Simulation summary

Crystal & Space group & System & Theory & Result \\
\hline
Ba1 Li8 Zn1 & R$\bar{3}$m, rhombohedral & - & r2SCAN meta-GGA & volume 24.3 Å³ per atom \\
F4 Mg1 Sn1 & C2/c, monoclinic & - & r2SCAN+rVV10 & net magnetic moment 0.00 μB per atom \\
Na3 Sb1 Te4 & I$\bar{4}$3m, cubic & - & r2SCAN+rVV10 & density 4.58 g/cm³; cohesive energy 2.66 eV/atom; states at Fermi level 0.023 per eV per atom \\
Cl1 Cu1 Se1 Te1 & P2$_{1}$/c, monoclinic & - & r2SCAN+D4 & density-of-states mass of the electrons 1.56 mₑ; electrons' least distance to the next band, among the states near their edge 0.00 eV; electron mass in the lightest direction 0.74 mₑ; electron mass in the heaviest direction 5.76 mₑ; electrons' distance to the next band at their edge 0.48 eV; density-of-states mass of the holes 3.94 mₑ \\
Pd2 Rh1 Th1 & P4/mmm, tetragonal & - & phonons alone in r2SCAN, at 300 K & mean free path of electrons at 300 K in r2SCAN 15.1 nm \\
Al1 O4 Ta1 & P2/c, monoclinic & - & GW (G₀W₀@r2SCAN) & computed band gap 5.96 eV \\
SrCdZnP2 & P21/m & - & r2SCAN meta-GGA & volume 22.2 Å³ per atom \\
Au2 P3 & C2/m, monoclinic & - & r2SCAN+rVV10 & net magnetic moment 0.00 μB per atom \\
Be2 Co1 Ni1 & Fm$\bar{3}$m, cubic & - & r2SCAN meta-GGA & phonon-limited resistivity at 77 K by Ziman's formula 0.25 μΩ cm \\
C1 O1 Sc2 & R$\bar{3}$m, rhombohedral & - & HSE06 with spin-orbit coupling & inversion energy by HSE06 (negative if inverted) 1.00 eV; band gap by HSE06 with spin-orbit coupling 0.38 eV; topological band gap by HSE06 0.00 eV \\
H1 Ta1 & Cccm, orthorhombic & element: H & r2SCAN, harmonic & lowest optical phonon at Γ (negative if imaginary) by r2SCAN 76 cm⁻¹; highest phonon at Γ without the LO shift by r2SCAN 1467 cm⁻¹; lowest phonon among the waves that double the cell (negative if imaginary) by r2SCAN 38 cm⁻¹; most imaginary phonon (negative, or 0 if there is none) by r2SCAN 0 cm⁻¹; top of the phonon spectrum by r2SCAN 1475 cm⁻¹; mean phonon frequency by r2SCAN 732 cm⁻¹ \\
ordered Sr$_{0.75}$Ca$_{0.25}$Sn$_{4}$ & Imm2, orthorhombic & - & DFT (PBEsol) & mean linear thermal expansion at 300 K in the full quasi-harmonic approximation by PBEsol 24.6 10⁻⁶/K; share of the other modes' expansion at 300 K that stiffening modes cancel, by PBEsol 0.0 %; adiabatic warming under pressure at 300 K by PBEsol 12.6 K/GPa \\